| Compound | Space group | Case | Method | Remark | Fermi contact hyperfine coupling a$_{iso}$ of ¹⁷O [MHz] | Anisotropic ¹⁷O hyperfine coupling constant b (A∥ = a + 2b) [MHz] | eQV_zz/h at the ¹⁷O nucleus [MHz] | Local spin population from Voronoi analysis [electrons] |
|---|---|---|---|---|---|---|---|---|
| o-hafnium oxide | Pca2$_{1}$ | N-H pair (N$_{\mathrm{O}}$–H$_{\mathrm{i}}$), charge +1, spin 1/2, on the O site with 3 Hf at a mean 2.10 Å, about C1 symmetry, nucleus: O with 3 Hf at 2.08 to 2.18 Å, 1 H at 2.31 Å and 1 N at 2.37 Å, 2.37 Å from the atom with the most spin | PBEsol on HSE06 geometries | this charge is never the stable one; the electron may be partly the host's own | -32.2 | -37.3 | -2.49 | 0.238 |